Simulation summary

Q: What does r2SCAN+rVV10 give for the band of the twist of CH2 bonded to C and N (mixed with the wag of CH2 bonded to C and N; 4 modes per cell) at the reacting site after the step Hf(NEtMe)4 → Hf(NEtMe)3* + NEtMe* on clean (100) face of silicon with p(2×2)-ordered buckled dimers (1.2 nm² cell) (remark: the product may have lower forms)?
A: The share of the named motion in the band is 57 %.

Q: What does r2SCAN+rVV10 give for the band of the skeletal bend at CH bonded to two C and Hf (the lower in wavenumber of 2 such; 2 modes per cell) at the reacting site after the step O-H* + HfCp(NMe2)3 → O-Hf(C5H5)(NMe2)2* + HNMe2 on (101)-oriented alpha-cristobalite SiO₂ with 4.9 Q3 Si-OH surface sites per nm² (1.6 nm² cell) (remark: the product may have lower forms)?
A: The share of the named motion in the band is 79 %.